| Compound | Symmetry | Theory | Result |
|---|---|---|---|
| Ag2BiIO6 | R-3 | r2SCAN+rVV10, harmonic | lowest Γ-point optical phonon frequency (r2SCAN, negative if imaginary) 61 cm^-1; ω_max(Γ) (r2SCAN, no LO-TO splitting) 677 cm^-1; lowest cell-doubling phonon frequency (r2SCAN, negative if imaginary) -26 cm^-1; largest-magnitude imaginary frequency in the r2SCAN phonon spectrum (shown as negative, 0 if none) -26 cm^-1; r²SCAN maximum phonon frequency ω_max 686 cm^-1 |
| triclinic magnesium scandium tungsten telluride (MgSc2WTe6) | #2 | r2SCAN+rVV10 | E_f -0.91 eV atom⁻¹ |